## β-Ti₃Au (Pm-3n)
r2SCAN results
density of states within about 0.4 eV of the Fermi level: 0.994 states/eV per atom

## Sc₈CAs₃S₃ (R-3m), Ge_As, substitution level 1/6
vdW-DF2 results
density of states within about 0.4 eV of the Fermi level: 0.557 states/eV per atom

## LaCu₂P₂ (Fmmm)
PBEsol results
density of states within about 0.4 eV of the Fermi level: 0.359 states/eV per atom

## AgP₂VS₆, Zn_P in a sheet, substitution level 1/4
PBEsol results
remark: not the ground state; doubtful: the moment doesn't fit the electron count, so bands are partly filled on this k-mesh
density of states within about 0.4 eV of the Fermi level: 0.359 states/eV per atom
spin polarisation near the Fermi level: 18.03 %
net spin moment of the cell: 1.769 μB
largest spin moment on one atom: 1.063 μB

## rutile-type IrO₂, Pd_Ir, substitution level 1/8
BLYP results
density of states within about 0.4 eV of the Fermi level: 0.531 states/eV per atom

## Ca2Pt3Cu (R-3m)
r²SCAN+SOC results
density of states within about 0.4 eV of the Fermi level: 0.481 states/eV per atom

## YScAl₂ (P4/mmm)
HSE03 results
density of states within about 0.4 eV of the Fermi level: 0.369 states/eV per atom

## Ta₂W₃Mo₃ (Pmm2), Nb_Mo (next to 4 Mo, 2 Ta and 2 W), substitution level 1/12
vdW-DF3-opt1 results
density of states within about 0.4 eV of the Fermi level: 0.490 states/eV per atom

## Fe₃Ge (Pm-3m), Pd_Ge, substitution level 1/8
BLYP results
density of states within about 0.4 eV of the Fermi level: 0.787 states/eV per atom
spin polarisation near the Fermi level: -42.19 %
largest spin moment on one atom: 2.273 μB

## In₅Te₂SeS₂ (C2/m), neutral Se_Te, supercell of 30 atoms
r²SCAN+SOC results
density of states within about 0.4 eV of the Fermi level: 0.363 states/eV per atom

## Ni2ZnAl2 (P-3m1)
PBEsol results
density of states within about 0.4 eV of the Fermi level: 0.428 states/eV per atom

## TiRh₅Zn₂ (I4/mmm), neutral V_Rh (next to 8 Rh and 4 Ti), supercell of 32 atoms
PBEsol results
density of states within about 0.4 eV of the Fermi level: 0.774 states/eV per atom

## CsCl-type YbPd
TASK results
density of states within about 0.4 eV of the Fermi level: 0.305 states/eV per atom

## Ca₂Pt₄ZnSn₃ (C222), In_Sn (4-fold site), substitution level 1/9
PBEsol results
density of states within about 0.4 eV of the Fermi level: 0.493 states/eV per atom

## A15 Nb₃Al, Li_Al, x_Li = 25%
HSE06 results
density of states within about 0.4 eV of the Fermi level: 0.964 states/eV per atom

## Y₂Nb₁₆C₉ (C2/m), middle pair
HSE06 results
density of states within about 0.4 eV of the Fermi level: 0.433 states/eV per atom